Simulation summary

- clean (110) surface of molybdenum, reaction MoO2Cl2 → MoO2Cl* + Cl*, 1.12 nm² supercell, gas pressure 10 Pa: transition-state theory on r2SCAN+rVV10 (remark: this method missed its lab check on sticking probabilities; an upper limit; no saddle was found) log10 of the reactive uptake coefficient at 250 °C 0.0
- TiN(111), with a full layer of O in the places of the next N, and H on one O in three, reaction O-H* + HfCp(OMe)3 → O-Hf(C5H5)(OMe)2* + MeOH (with further changes of bonds; HfCp(OMe)3 = (cyclopentadienyl)trimethoxohafnium), 0.93 nm² cell, gas at 10 Pa: transition-state theory on optB88-vdW//r2SCAN+rVV10 (remark: r2SCAN+rVV10 missed its lab check on sticking probabilities; an upper limit; no saddle was found) log10 of the reactive uptake coefficient at 250 °C 0.0
- hydroxylated monoclinic ZrO2(-111), with 4.5 bridging OH per nm², reaction O-H* + HfCl4 → O-HfCl3* + HCl at a full inhibitor layer of trimethoxy(propyl)silane (bound by Si(nPr)(OMe)3 + H* → SiC5H13O2* + CH4O; 2.3 per nm²), less one molecule per cell,, 1.33 nm² cell, gas at 10 Pa: transition-state theory on r2SCAN+rVV10 (remark: not checked against measurements; no saddle was found; the products lie above the transition state; with estimated vibrations) log10 of the reactive uptake coefficient at 250 °C 0.0
- gas-phase reaction Ru(cymene) + Si(OH)4 → RuH(OSi(OH)3)(cymene), second reactant: a molecular model of a silanol, in a model with no Si-H; surface modeled: silica; cymene: p-cymene: transition-state theory with Eckart tunneling on ωB97M-V//ωB97X-D3(BJ) (ωB97X-V for some structures) (remark: not checked against measurements; another of the model's groups binds in the highest saddle, which may lie too low; needs a change of spin, so may be far slower; overstated, as the saddle lies below the reactants) log10 of the singlet-channel reaction efficiency k/k_coll at 100 °C in the high-pressure limit -3.5, log10 of the singlet-channel reaction efficiency k/k_coll at 200 °C in the high-pressure limit -4.4, log10 of the singlet-channel reaction efficiency k/k_coll at 300 °C in the high-pressure limit -5.0, log10 of the singlet-channel reaction efficiency k/k_coll at 400 °C in the high-pressure limit -5.4
- OH-terminated amorphous SiO₂ (4.1 OH nm⁻²), reaction [C4H9O3P]H* + Hf(OtBu)4 → [C4H9O3P]Hf(OtBu)3* + tBuOH (Hf(OtBu)4 = tetrakis(tert-butoxo)hafnium) at a full inhibitor layer of butylphosphonic acid (bound by BuPO3H2 + OH* → PC4H10O3* + H2O; 3.4 per nm²), less one molecule per cell,, 1.45 nm² supercell, gas pressure 10 Pa: transition-state theory on optB88-vdW//r2SCAN+rVV10 (remark: not checked against measurements; an upper limit; one patch of a glass that a learned potential made; the slab has a lower form; with estimated vibrations) log10 of the reactive uptake coefficient at 250 °C 0.0
- gas-phase conversion of Al(C₂H₅)₃ to Al(C₂H₅)₂I via protonolysis by HI with release of C₂H₆: transition-state theory with Eckart tunneling on ωB97M-V//ωB97X-D3(BJ) (remark: this method missed its lab check on rates; overstated, as the saddle lies below the reactants) common logarithm of the limiting high-pressure reaction probability per collision at 100 °C -4.2, common logarithm of the limiting high-pressure reaction probability per collision at 200 °C -4.2, common logarithm of the limiting high-pressure reaction probability per collision at 300 °C -4.2, common logarithm of the limiting high-pressure reaction probability per collision at 400 °C -4.1
- gas-phase reaction Al(CH3CH(CH3)O)(CH3)2 + Si(OH)(OSiH3)3 → Al(OSi(OSiH3)3)(CH3CH(CH3)O)(CH3) + CH4, second reactant: a molecular model of a lone silanol; surface modeled: silica: transition-state theory with Eckart tunneling on ωB97M-V//ωB97X-D3(BJ) (remark: not checked against measurements; overstated, as the saddle lies below the reactants) common logarithm of the limiting high-pressure reaction probability per collision at 100 °C -4.5, common logarithm of the limiting high-pressure reaction probability per collision at 200 °C -5.5, common logarithm of the limiting high-pressure reaction probability per collision at 300 °C -6.1, common logarithm of the limiting high-pressure reaction probability per collision at 400 °C -6.5
- clean (0001) surface of cobalt, reaction CoCp2 → C10H9Co* + H* (by C-H scission; CoCp2 = bis(cyclopentadienyl)cobalt) at a full inhibitor layer of (dimethylamino)trimethylsilane (bound by SiMe3(NMe2) → SiC5H14N* + ½ H2; 2.0 per nm²), 1.47 nm² supercell, gas pressure 10 Pa: transition-state theory on rev-vdW-DF2//r2SCAN+rVV10 (remark: not checked against measurements; the inhibitors move aside, over an unknown barrier; with estimated vibrations) log10 of the reactive uptake coefficient at 250 °C -2.8
- bare W(110), reaction HfCp2Cl2 → Hf(C5H5)2Cl* + Cl* (HfCp2Cl2 = dichlorobis(cyclopentadienyl)hafnium), 1.13 nm² cell, gas at 10 Pa: transition-state theory on r2SCAN+rVV10 (remark: this method missed its lab check on sticking probabilities; an upper limit; no saddle was found) log10 of the reactive uptake coefficient at 250 °C 0.0
- the gas-phase protolysis Ga(C2H5)3 + HCOOH → Ga(C2H5)2(HCOO) + C2H6: transition-state theory with Eckart tunneling on ωB97M-V//ωB97X-D3(BJ) (remark: this method missed its lab check on rates; overstated, as the saddle lies below the reactants) common logarithm of the limiting high-pressure reaction probability per collision at 100 °C -2.0, common logarithm of the limiting high-pressure reaction probability per collision at 200 °C -2.8, common logarithm of the limiting high-pressure reaction probability per collision at 300 °C -3.3, common logarithm of the limiting high-pressure reaction probability per collision at 400 °C -3.6
- vapor-phase conversion of Pt(CH₂CHCH₂)₂ and AlCl₃ into Pt(CH₂CHCH₂)Cl and Al(CH₂CHCH₂)Cl₂ by exchange of ligands: transition-state theory with Eckart tunneling on ωB97M-V//ωB97X-D3(BJ) (remark: not checked against measurements; in ωB97M-V at 300 °C it's limited by the products' separation, so only an upper bound; overstated, as the saddle lies below the reactants) common logarithm of the limiting high-pressure reaction probability per collision at 100 °C -14.1, common logarithm of the limiting high-pressure reaction probability per collision at 200 °C -10.7, common logarithm of the limiting high-pressure reaction probability per collision at 300 °C -8.5, common logarithm of the limiting high-pressure reaction probability per collision at 400 °C -7.0
- gas-phase oxidative addition Rh(C2H4)Cp + CH3CH2I → Rh(C2H4)(C2H5)CpI: transition-state theory with Eckart tunneling on ωB97M-V//ωB97X-D3(BJ) (remark: this method missed its lab check on rates; may be far slower at low pressure; backside and radical paths weren't searched) common logarithm of the limiting high-pressure reaction probability per collision at 100 °C -8.2, common logarithm of the limiting high-pressure reaction probability per collision at 200 °C -7.7, common logarithm of the limiting high-pressure reaction probability per collision at 300 °C -7.4, common logarithm of the limiting high-pressure reaction probability per collision at 400 °C -7.1
- bare Ru(0001), reaction RuO4 → RuO3* + O* at a full inhibitor layer of bis(dimethylamino)dimethylsilane (bound by SiMe2(NMe2)2 → SiC6H17N2* + ½ H2; 1.9 per nm²), 1.57 nm² cell, gas at 10 Pa: transition-state theory on rev-vdW-DF2//r2SCAN+rVV10 (remark: not checked against measurements; from a constrained structure, not a true saddle; the inhibitors move aside, over an unknown barrier; with estimated vibrations) log10 of the reactive uptake coefficient at 250 °C 0.0
- the gas-phase protolysis Rh(CH2CHCH2)3 + HCOOH → Rh(CH2CHCH2)2(HCOO) + CH3CHCH2: transition-state theory with Eckart tunneling on ωB97M-V//ωB97X-D3(BJ) (remark: this method missed its lab check on rates; part of the path wasn't followed, so the barrier may be higher) common logarithm of the limiting high-pressure reaction probability per collision at 100 °C -12.6, common logarithm of the limiting high-pressure reaction probability per collision at 200 °C -11.3, common logarithm of the limiting high-pressure reaction probability per collision at 300 °C -10.3, common logarithm of the limiting high-pressure reaction probability per collision at 400 °C -9.6
- the gas-phase abstraction Ru(PhEt)(chd) + CH3 → Ru(cyclo[C(CHCH3)CHCHCHCHCH])(chd) + CH4, PhEt: ethylbenzene, chd: 1,3-cyclohexadiene: transition-state theory with Eckart tunneling on ωB97M-V//ωB97X-D3(BJ) (remark: not checked against measurements) common logarithm of the limiting high-pressure reaction probability per collision at 100 °C -9.2, common logarithm of the limiting high-pressure reaction probability per collision at 200 °C -8.3, common logarithm of the limiting high-pressure reaction probability per collision at 300 °C -7.6, common logarithm of the limiting high-pressure reaction probability per collision at 400 °C -7.1
- the gas-phase ligand exchange SiH2Cl2 + SiH2Cl2 → SiHCl3 + SiH3Cl: transition-state theory with Eckart tunneling on ωB97M-V//ωB97X-D3(BJ) (remark: not checked against measurements) common logarithm of the limiting high-pressure reaction probability per collision at 100 °C -29.0, common logarithm of the limiting high-pressure reaction probability per collision at 200 °C -23.9, common logarithm of the limiting high-pressure reaction probability per collision at 300 °C -20.5, common logarithm of the limiting high-pressure reaction probability per collision at 400 °C -18.2
- formation of RuH(CH₃)(CO)₃ from Ru(CO)₃ and CH₄ by gas-phase oxidative addition: transition-state theory with Eckart tunneling on ωB97M-V//ωB97X-D3(BJ) (remark: this method missed its lab check on rates; part of the path wasn't followed, so the barrier may be higher; overstated, as the saddle lies below the reactants; may be far slower at low pressure) common logarithm of the limiting high-pressure reaction probability per collision at 100 °C -3.7, common logarithm of the limiting high-pressure reaction probability per collision at 200 °C -3.8, common logarithm of the limiting high-pressure reaction probability per collision at 300 °C -3.8, common logarithm of the limiting high-pressure reaction probability per collision at 400 °C -3.8
- gas-phase abstraction Rh(acac)(cod) + H → Rh(cyclo[CH2CH2CHCHCH2CHCHCH])(acac) + H2, acac: acetylacetonate, cod: 1,5-cyclooctadiene: transition-state theory with Eckart tunneling on ωB97M-V//ωB97X-D3(BJ) (remark: not checked against measurements) common logarithm of the limiting high-pressure reaction probability per collision at 100 °C -4.2, common logarithm of the limiting high-pressure reaction probability per collision at 200 °C -3.8, common logarithm of the limiting high-pressure reaction probability per collision at 300 °C -3.5, common logarithm of the limiting high-pressure reaction probability per collision at 400 °C -3.3
- the gas-phase reaction MoO2Br2 + Si(OOH)(OSiH3)3 → MoO(OOSi(OSiH3)3)(OH)Br2, second reactant: a molecular model of a hydroperoxide; surface modeled: silica: transition-state theory with Eckart tunneling on ωB97M-V//ωB97X-D3(BJ) (remark: not checked against measurements; another of the model's groups binds in the highest saddle, which may lie too low) common logarithm of the limiting high-pressure reaction probability per collision at 100 °C -16.0, common logarithm of the limiting high-pressure reaction probability per collision at 200 °C -14.4, common logarithm of the limiting high-pressure reaction probability per collision at 300 °C -13.3, common logarithm of the limiting high-pressure reaction probability per collision at 400 °C -12.5
- gas-phase protolysis Pt(MeCp)(CH3)3 + HCOOH → Pt(HCOO)(MeCp)(CH3)2 + CH4: transition-state theory with Eckart tunneling on ωB97M-V//ωB97X-D3(BJ) (remark: this method missed its lab check on rates) common logarithm of the limiting high-pressure reaction probability per collision at 100 °C -26.4, common logarithm of the limiting high-pressure reaction probability per collision at 200 °C -22.2, common logarithm of the limiting high-pressure reaction probability per collision at 300 °C -19.3, common logarithm of the limiting high-pressure reaction probability per collision at 400 °C -17.3
- the gas-phase silylation SiH2I2 + SiH4 → SiH3SiH2I + HI: transition-state theory with Eckart tunneling on ωB97M-V//ωB97X-D3(BJ) (remark: not checked against measurements) common logarithm of the limiting high-pressure reaction probability per collision at 100 °C -32.7, common logarithm of the limiting high-pressure reaction probability per collision at 200 °C -26.5, common logarithm of the limiting high-pressure reaction probability per collision at 300 °C -22.4, common logarithm of the limiting high-pressure reaction probability per collision at 400 °C -19.5
- amorphous Si₂N₂O (1.7 NH₂/nm², 3.4 OH/nm², 3.4 NH/nm²), reaction O-H* + HfCl4 → O-HfCl3* + HCl, 1.18 nm² supercell, gas pressure 10 Pa: transition-state theory on ωB97M-V//r2SCAN+rVV10 (remark: r2SCAN+rVV10 missed its lab check on sticking probabilities; its edge-sharing tetrahedra may be unusually reactive; one patch of a glass that a learned potential made; the saddle may be that of another motion; the slab has a lower form) log10 of the reactive uptake coefficient at 250 °C 0.0
- gas-phase reaction HN(CH3)2 + SiF(OSiH3)3 → HF + Si(OSiH3)3(N(CH3)2), second reactant: a molecular model of a fluoride; surface modeled: silica: transition-state theory with Eckart tunneling on ωB97M-V//ωB97X-D3(BJ) (remark: not checked against measurements) common logarithm of the limiting high-pressure reaction probability per collision at 100 °C -14.8, common logarithm of the limiting high-pressure reaction probability per collision at 200 °C -13.1, common logarithm of the limiting high-pressure reaction probability per collision at 300 °C -12.0, common logarithm of the limiting high-pressure reaction probability per collision at 400 °C -11.1
- the gas-phase abstraction TiCl4 + CH3 → TiCl3 + CH3Cl: transition-state theory with Eckart tunneling on ωB97M-V//ωB97X-D3(BJ) (remark: not checked against measurements) common logarithm of the limiting high-pressure reaction probability per collision at 100 °C -8.4, common logarithm of the limiting high-pressure reaction probability per collision at 200 °C -7.2, common logarithm of the limiting high-pressure reaction probability per collision at 300 °C -6.4, common logarithm of the limiting high-pressure reaction probability per collision at 400 °C -5.8
- OH-terminated amorphous HfO₂ (6.7 OH nm⁻²), reaction OH* + Hhfac → hfac* + H2O (Hhfac = hexafluoroacetylacetone (enol)), 1.19 nm² supercell, gas pressure 10 Pa: transition-state theory on r2SCAN+rVV10 (remark: this method missed its lab check on sticking probabilities; one patch of a glass that a learned potential made; with estimated vibrations) log10 of the reactive uptake coefficient at 250 °C 0.0
- the gas-phase reaction HF + cyclo[OSiH2OSiH2] → HOSiH2OSiH2F, second reactant: a molecular model of a siloxane ring of two Si; surface modeled: silica: transition-state theory with Eckart tunneling on ωB97M-V//ωB97X-D3(BJ) (remark: not checked against measurements) common logarithm of the limiting high-pressure reaction probability per collision at 100 °C -7.1, common logarithm of the limiting high-pressure reaction probability per collision at 200 °C -6.3, common logarithm of the limiting high-pressure reaction probability per collision at 300 °C -5.8, common logarithm of the limiting high-pressure reaction probability per collision at 400 °C -5.5
- amorphous Si₃N₄ film surface with NH₂ and NH site densities of 4.3 and 4.3 nm⁻², respectively, reaction N-H* + SiH2I2 → N-SiH2I* + HI, 1.16 nm² supercell, gas pressure 10 Pa: transition-state theory on HSE06-D3(BJ)//r2SCAN+rVV10 (remark: r2SCAN+rVV10 missed its lab check on sticking probabilities; its edge-sharing tetrahedra may be unusually reactive; one patch of a glass that a learned potential made; the slab has a lower form) log10 of the reactive uptake coefficient at 250 °C 0.0
- the gas-phase abstraction SiH3N(CH3)2 + CH3 → SiH2N(CH3)2 + CH4: transition-state theory with Eckart tunneling on ωB97M-V//ωB97X-D3(BJ) common logarithm of the limiting high-pressure reaction probability per collision at 100 °C -7.6, common logarithm of the limiting high-pressure reaction probability per collision at 200 °C -6.7, common logarithm of the limiting high-pressure reaction probability per collision at 300 °C -6.1, common logarithm of the limiting high-pressure reaction probability per collision at 400 °C -5.7
- amorphous MoO₃, OH coverage 4.1 nm⁻² (native MoOx model), reaction O-H* + Ru(dmpd)2 → O-Ru(dmpd)* + Hdmpd (Ru(dmpd)2 = bis(2,4-dimethylpentadienyl)ruthenium), 1.46 nm² supercell, gas pressure 10 Pa: transition-state theory on r2SCAN+rVV10 (remark: this method missed its lab check on sticking probabilities; an upper limit; from a constrained structure, not a true saddle; one patch of a glass that a learned potential made; with estimated vibrations) log10 of the reactive uptake coefficient at 250 °C -9.6
- gas-phase addition of CH₃OH to MoO₂Br₂ to form MoO(CH₃O)(OH)Br₂: transition-state theory with Eckart tunneling on ωB97M-V//ωB97X-D3(BJ) (remark: not checked against measurements; may be far slower at low pressure) common logarithm of the limiting high-pressure reaction probability per collision at 100 °C -14.8, common logarithm of the limiting high-pressure reaction probability per collision at 200 °C -12.9, common logarithm of the limiting high-pressure reaction probability per collision at 300 °C -11.6, common logarithm of the limiting high-pressure reaction probability per collision at 400 °C -10.7
- gas-phase oxidative addition Ir(C2H4)Cp + H2O → IrH(C2H4)Cp(OH): transition-state theory with Eckart tunneling on ωB97M-V//ωB97X-D3(BJ) (remark: this method missed its lab check on rates; may be far slower at low pressure) common logarithm of the limiting high-pressure reaction probability per collision at 100 °C -5.8, common logarithm of the limiting high-pressure reaction probability per collision at 200 °C -5.6, common logarithm of the limiting high-pressure reaction probability per collision at 300 °C -5.4, common logarithm of the limiting high-pressure reaction probability per collision at 400 °C -5.3
- the gas-phase oxidative addition Ir(acac)(CO)2 + Si2H6 → Ir(SiH3)2(acac)(CO)2, acac: acetylacetonate: transition-state theory with Eckart tunneling on ωB97M-V//ωB97X-D3(BJ) (remark: this method missed its lab check on rates; may be far slower at low pressure) common logarithm of the limiting high-pressure reaction probability per collision at 100 °C -15.7, common logarithm of the limiting high-pressure reaction probability per collision at 200 °C -13.6, common logarithm of the limiting high-pressure reaction probability per collision at 300 °C -12.1, common logarithm of the limiting high-pressure reaction probability per collision at 400 °C -11.1